Computed values

MACE-MPA-0 (machine-learned potential) predicts that orthorhombic CoNi$_{2}$B$_{3}$ (Cmcm, #63) has a B$_{0}$ of 255 GPa. EAM (force field) predicts that trigonal NiCuAl$_{2}$ (P3m1, #156) (remark: doubtful: it relaxed to a cell whose proportions differ from the given one's by over 8%) has a B$_{0}$ of 79 GPa.